Calculated properties

- Ga2Al6As5Sb3 in Cm, neutral Ga vacancy (VGa) (next to 2 As and 2 Sb), 32-atom simulation cell, with respect to the elemental phases: PBEsol (remark: doubtful) formation energy 2.44 eV
- In2Ga4P3As3 in P-4m2: HSE06 calculated widest gap near the Fermi level 1.458 eV, calculated gap between filled and empty levels 1.458 eV
- A15 Ta3Au in Pm-3n, As substituting for Au, 1 in 8: AM05 (remark: doubtful: it includes the strain energy of another functional's geometry) substitution energy -0.69 eV
- InGa3N4 in Pmm2, neutral Ga vacancy (site 1 of 2), 32-atom cell, from the pure elements: PBEsol formation energy 7.49 eV